Computed values

dibarium germanate in I4/mmm, (001) surface, slab thickness = 6.5 Å by rigid-ion Morse (force field) -> surface energy 0.64 J/m²
magnesium lead selenide (MgPb4Se5) in C2/m by DFT-HSE06 -> calculated widest gap near the Fermi level 0.720 eV, calculated gap between filled and empty levels 0.720 eV
intermetallic Ba3CuIn in C2/m, (110) surface, slab thickness = 8.4 Å by DFT-HSE06 -> work function 2.09 eV
intermetallic HfZrCu3 in Cmcm, (001) surface, slab thickness = 8.4 Å by vdW-DF3-opt2 (remark: doubtful: it includes the strain energy of another functional's geometry) -> surface energy 2.05 J/m²
BaCa2P2 in P-3m1, neutral Ca vacancy, 45-atom cell by DFT-r2SCAN -> mean outward shift of the defect site's first shell of neighbours 0.202 Å, largest shift of a host atom 0.341 Å
hafnium tungstate in P-3m1, free-standing 2D crystal, 3 monolayers by HISS -> calculated band gap 6.07 eV
ordered Zr0.5Ti0.5Pd in P4/mmm, (110) surface, slab thickness = 8.7 Å by DFT-PBEsol -> density of states within about 0.2 eV of the Fermi level 1.105 states/eV per atom
ordered W0.5Mo0.5S1.5Se0.5, As dopant on a S site (site 2 of 3) in a sheet, with 8.33% arsenic by DFT-r2SCAN (remark: doubtful) -> net spin moment of the cell 0.000 μB, largest spin moment on one atom 0.000 μB
La2PdPtPAsO2 in Pmm2 by MS-B86bl (remark: doubtful: it includes the strain energy of another functional's geometry) -> energy of mixing from La2Pd2PAsO2 and La2Pt2PAsO2 in the P4mm structure -9.961 meV/atom
ordered Hf0.5Ti0.5Si2 in Pmma, neutral Si-on-Ti antisite, 48-atom supercell, referenced to the pure elements by DFT-r2SCAN -> formation energy 4.81 eV
MnPdNiAu in I-4m2, Li substituting for Ni, 1 in 8 by DFT-PBEsol -> density of states within about 0.4 eV of the Fermi level 0.825 states/eV per atom, spin polarisation near the Fermi level -0.40 %, net spin moment of the cell 0.547 μB, largest spin moment on one atom 3.772 μB
intermetallic NbAu4Ag in P4/mmm by DFT (LDA) -> density of states within about 0.2 eV of the Fermi level 0.500 states/eV per atom
CaGd2O4 in Fd-3m, neutral Gd vacancy, 28-atom cell by DFT-PBEsol -> mean outward shift of the defect site's first shell of neighbours 0.337 Å, largest shift of a host atom 0.411 Å
intermetallic ScGaAl in Pnma, (010) surface, slab thickness = 8.1 Å by DFT (LDA) (remark: doubtful: it includes the strain energy of another functional's geometry) -> surface energy 1.61 J/m²
yttrium silicide (Y3Si), film, in (010) orientation,, ~14 Å thick by DFT-r2SCAN -> work function 2.98 eV
intermetallic SrIn8 in I4/mmm, (100) surface, slab thickness = 19.6 Å by DFT-r2SCAN (remark: doubtful: the cells may differ in a second way, such as a distortion that only some of them made, so their differences needn't come from the stated change) -> distance between the film's outermost nuclei 19.41 Å
TaSn2SSe5 in Cm, free-standing 2D crystal, 2 monolayers by HSE06+D3(BJ) -> calculated band gap 0.00 eV
intermetallic HfTa2Mn3 in P4/mmm, (110) surface, slab thickness = 6.5 Å by DFT-HSE06 -> calculated band gap 0.00 eV
magnesium lanthanum nickel germanide (MgLa2Ni4Ge3) in P-4m2, neutral Ge vacancy (4-fold site), 30-atom simulation cell by DFT-r2SCAN -> density of states within about 0.4 eV of the Fermi level 0.739 states/eV per atom
skutterudite iridium triarsenide, P dopant on an As site, substituted fraction x = 1/24 by DFT-r2SCAN -> substitution energy -0.18 eV
La3N2S in P-3m1 by DFT-PBEsol -> density of states within about 0.4 eV of the Fermi level 0.263 states/eV per atom
NiAs-type AlP in P63/mmc, Mg substituting for Al, 1 in 18 by DFT-PBEsol -> substitution energy 0.24 eV
intermetallic Nb4Sn3 in I4/mmm, neutral Nb vacancy (10-fold site), 35-atom simulation cell by HISS -> density of states within about 0.4 eV of the Fermi level 0.408 states/eV per atom
L12 CrPt3 in Pm-3m, Hf substituting for Cr, 1 in 8 by DFT-HSE06 -> density of states within about 0.4 eV of the Fermi level 0.724 states/eV per atom, spin polarisation near the Fermi level 36.56 %, net spin moment of the cell 20.29 μB, largest spin moment on one atom 3.408 μB